DFT results

* Ga₂V₃N [P4₁32]: TPSS mean density of states in a window of roughly ±0.4 eV centred on E_F 0.611 states/eV per atom
* NbTaN₂ [P6̄m2], P6̄m2 configuration, 50% heteroatomic pairs: PBEsol mean density of states in a window of roughly ±0.4 eV centred on E_F 0.192 states/eV per atom, relative energy vs. the P3̄m1 ordering with 25% heteroatomic pairs -0.049 meV atom⁻¹
* VTiZrN₃ [P3̄m1], P3̄m1 configuration, 33% heteroatomic pairs: rev-vdW-DF2 mean density of states in a window of roughly ±0.4 eV centred on E_F 0.553 states/eV per atom
* Sr₈Cs₂Si₃S₅ [Fmm2]: PBE (remark: doubtful) mean density of states in a window of roughly ±0.4 eV centred on E_F 0.459 states/eV per atom
* Mn₂Ti [P6₃/mmc], +2% (0001) biaxial strain, out-of-plane dimension fixed: LDA mean density of states in a window of roughly ±0.4 eV centred on E_F 1.323 states/eV per atom, strain-induced change in total energy 16.79 meV atom⁻¹, average of the two in-plane principal stresses (tension taken as positive) 10.53 GPa
* Be5Fe2Al4 [C2/m]: PBEsol mean density of states in a window of roughly ±0.4 eV centred on E_F 0.376 states/eV per atom
* MoW₂NbS₈ [Pmm2], +1% biaxial strain parallel to (010): PBE+D3(BJ) mean density of states in a window of roughly ±0.4 eV centred on E_F 0.225 states/eV per atom, strain-induced change in total energy 2.915 meV atom⁻¹, average of the two in-plane principal stresses (tension taken as positive) 2.675 GPa
* MoW₂NbSe₈ [Imm2]: TPSS (remark: doubtful) mean density of states in a window of roughly ±0.4 eV centred on E_F 0.279 states/eV per atom
* NbW₃S₇Se [P3m1]: optB88-vdW mean density of states in a window of roughly ±0.4 eV centred on E_F 0.191 states/eV per atom
* ZrNb3Mo2N6 [P3m1]: r2SCAN mean density of states in a window of roughly ±0.4 eV centred on E_F 0.358 states/eV per atom
* Fe (iron) [I4/mmm]: r2SCAN mean density of states in a window of roughly ±0.4 eV centred on E_F 1.160 states/eV per atom, maximum local spin moment 2.357 μ_B [measured: Fe (γ (fcc)): ordered moment 0.7 μB (for Fe, precipitates in fcc copper, 1.5-4.6 K, neutron diffraction)]
* PtCoSi₄ [I4₁/amd]: LDA mean density of states in a window of roughly ±0.4 eV centred on E_F 0.209 states/eV per atom
* NbTa₂N₃ [P3], -2.4% strain applied along the [112̄0] axis: LAK (remark: doubtful: the average over energy may be far from the value at the Fermi level itself, and can even change the other way) mean density of states in a window of roughly ±0.4 eV centred on E_F 0.098 states/eV per atom
* Sn₄WS₁₀ [P3̄m1]: LDA mean density of states in a window of roughly ±0.4 eV centred on E_F 0.185 states/eV per atom
* VTaN₂ [Amm2]: PBE mean density of states in a window of roughly ±0.4 eV centred on E_F 0.153 states/eV per atom
* AgLi₂Ge [R3̄m], P = 3 GPa: r2SCAN mean density of states in a window of roughly ±0.4 eV centred on E_F 0.158 states/eV per atom
* Bi₄InAu₃ [P3̄m1]: PW91 mean density of states in a window of roughly ±0.4 eV centred on E_F 0.428 states/eV per atom
* TiV₂HfSi₈ [Cm], +1% biaxial strain parallel to (001): LAK mean density of states in a window of roughly ±0.4 eV centred on E_F 0.413 states/eV per atom
* NbFeAs₂Cl₂ [P6̄m2], spin-unpolarized: r2SCAN mean density of states in a window of roughly ±0.4 eV centred on E_F 0.512 states/eV per atom
* TiTaV₂C₄ [P2/c]: r2SCAN mean density of states in a window of roughly ±0.4 eV centred on E_F 0.407 states/eV per atom
* TaNb5P6 [Imm2], +2.4% biaxial strain in the (010) plane: r2SCAN mean density of states in a window of roughly ±0.4 eV centred on E_F 0.231 states/eV per atom
* Ti₄HfSe₁₀ [P3̄m1], P = 4.5 GPa: LDA (VWN) mean density of states in a window of roughly ±0.4 eV centred on E_F 0.317 states/eV per atom
* Ti₂Te₃ [P3̄1c], -0.8% strain applied along the [0001] axis: r2SCAN mean density of states in a window of roughly ±0.4 eV centred on E_F 0.730 states/eV per atom, strain-induced change in total energy 0.437 meV atom⁻¹, uniaxial stress (tension positive) -0.588 GPa
* CuAuO [Cmme], with the lattice vectors of InCuO: PBE (remark: doubtful: it relaxed to a cell whose proportions differ from the given one's by over 8%) mean density of states in a window of roughly ±0.4 eV centred on E_F 0.307 states/eV per atom
* PdCo₃ [Imm2], ferromagnetic configuration: PBEsol mean density of states in a window of roughly ±0.4 eV centred on E_F 1.009 states/eV per atom, spin polarization around the Fermi energy -69.17 %, maximum local spin moment 1.827 μ_B
* AlCu₇Ag₈ [P3m1], +0.75% strain applied along the [112̄0] axis: PBE (remark: doubtful) mean density of states in a window of roughly ±0.4 eV centred on E_F 0.291 states/eV per atom
* Sn₂Cd₄S₄TeSe [Amm2], with the lattice vectors of Pb₄Sn₂S₄TeSe: PBE mean density of states in a window of roughly ±0.4 eV centred on E_F 0.176 states/eV per atom
* MoWSi₂C₄ [P3m1], P3m1 configuration, 10% heteroatomic pairs: WC mean density of states in a window of roughly ±0.4 eV centred on E_F 0.373 states/eV per atom
* Ni₇CoSiGe₇ [Cm]: LDA (remark: doubtful: the average over energy may be far from the value at the Fermi level itself, and can even change the other way) mean density of states in a window of roughly ±0.4 eV centred on E_F 0.320 states/eV per atom
* Pt4GeSi3 [Cmc21], +1% biaxial strain in the (001) plane: PBE mean density of states in a window of roughly ±0.4 eV centred on E_F 0.272 states/eV per atom, strain-induced change in total energy 2.451 meV atom⁻¹, average of the two in-plane principal stresses (tension taken as positive) 2.412 GPa
* Nb₂RbO₆ [Fd3̄m], with the lattice vectors of RbW₂O₆: PBE mean density of states in a window of roughly ±0.4 eV centred on E_F 0.529 states/eV per atom
* Sc2FeO3S [P-6m2], no spin: PBE mean density of states in a window of roughly ±0.4 eV centred on E_F 0.765 states/eV per atom